Simulation summary

When rhombohedral GaIn₄As₃P₂ (R3m) is calculated with vdW-DF2, the formation energy per atom is -0.22 eV atom⁻¹.

When Cs2MgSnCl6 (Fm-3m) is calculated with vdW-DF-cx (remark: doubtful: it includes the strain energy of another functional's geometry), the formation energy per atom is -2.04 eV atom⁻¹.

When tetragonal AgLu₂AsSe₂ (I4̄m2) is calculated with MS0, the formation energy per atom is -1.03 eV atom⁻¹.

When tetragonal Li₂ScGaSe₄ (I4̄) is calculated with MACE-MPA-0 (machine-learned potential), the formation energy per atom is -1.17 eV atom⁻¹.